Task: estimate the DFT-PBEsol result for Ba2GeO4 in Ama2.
Answer: electron band mass 0.40 m₀

Task: estimate the DFT-PBEsol result for Ba2GaTaO6 in Fm-3m, cubic (remark: doubtful).
Answer: electron band mass 1.14 m₀

Q: What does DFT-PBEsol give for Ag2GeSiS4 in Fmm2, orthorhombic?
A: The electron band mass is 0.38 m₀.

Q: What does DFT-PBEsol give for LiN3 in R-3m, rhombohedral?
A: The electron band mass is 1.64 m₀.

Q: What does DFT (LDA) give for HfSn2GeO8 in Cmmm?
A: The electron band mass is 0.29 m₀.

Q: What does DFT-r2SCAN give for ScCuSe2 in P-3m1, trigonal?
A: The electron band mass is 0.41 m₀.

Q: What does DFT-PBEsol give for CsRbSrSe2O8 in R3m, rhombohedral?
A: The electron band mass is 0.50 m₀.

Q: What does DFT-r2SCAN give for Rh2Bi2SeS in P2_1, monoclinic?
A: The electron band mass is 0.43 m₀.

Task: estimate the LDA+U result for KNa4CuO2Se in P4/mmm, tetragonal.
Answer: electron band mass 0.50 m₀

Q: What does DFT-r2SCAN give for Hg2Cd2SeTe3 in Fmm2, orthorhombic (remark: doubtful: the gap is so narrow that the bands may be inverted)?
A: The electron band mass is 0.02 m₀.

Q: What does DFT-r2SCAN give for GaAlNP in Cc, monoclinic?
A: The electron band mass is 0.35 m₀.

Q: What does DFT-r2SCAN give for K2Na2SiO4 in C2/m, monoclinic?
A: The electron band mass is 0.42 m₀.